Calculated properties

scheelite-type MoEuO4, (001) surface plane, slab thickness = 11.5 Å by DFT-r2SCAN -> surface energy per unit area 0.59 J m-2
Rh2Pt [P-3m1], (0001) surface, 13.2 Å film by WC (remark: doubtful: it includes the strain energy of another functional's geometry) -> surface energy per unit area 2.62 J m-2
SnPbSSe [R3m, No. 160], (11-20) surface plane, slab thickness = 8.4 Å by DFT (LDA) (remark: doubtful: it includes the strain energy of another functional's geometry) -> surface energy per unit area 0.50 J m-2
Pd6SiSb2 [P-62m, No. 189], (10-10) surface plane, slab thickness = 12.1 Å by DFT-r2SCAN -> surface energy per unit area 0.83 J m-2
CoFeMn2 [I4/mmm, No. 139], (100) surface plane, slab thickness = 5.2 Å by DFT-HSE06 (remark: doubtful: it includes the strain energy of another functional's geometry) -> surface energy per unit area 0.70 J m-2
GaZnZr4C2 [P-6m2, No. 187], (11-20) surface plane, slab thickness = 8.2 Å by r2SCAN+SOC (remark: doubtful: it includes the strain energy of another functional's geometry) -> surface energy per unit area 1.82 J m-2
Cu3Pt4 [I4/mmm, No. 139], (100) surface plane, slab thickness = 6.8 Å by DFT-HSE06 (remark: doubtful: it includes the strain energy of another functional's geometry) -> surface energy per unit area 1.73 J m-2
In2Au4MgCa [R-3m, No. 166], (11-20) surface plane, slab thickness = 11.9 Å by r2SCAN+SOC (remark: doubtful: it includes the strain energy of another functional's geometry) -> surface energy per unit area 0.78 J m-2
IrCr [Cmmm, No. 65], (100) surface plane, slab thickness = 11.4 Å by r2SCAN+rVV10 (remark: doubtful: the run may have ended in a false, metastable or unconverged electronic or spin state) -> surface energy per unit area 3.15 J m-2
LiTlSe2 [I-42d], (110) surface, 6.3 Å film by vdW-DF3-opt1 (remark: doubtful: it includes the strain energy of another functional's geometry) -> surface energy per unit area 0.46 J m-2
Sn2Al2Ba [P4/nmm, No. 129], (100) surface plane, slab thickness = 10.1 Å by PET-OMAD-S (machine-learned potential) -> surface energy per unit area 0.49 J m-2
VMo4Ir5 [P4/mmm], (110) surface, 7.7 Å film by PET-OMAD-S (machine-learned potential) -> surface energy per unit area 3.19 J m-2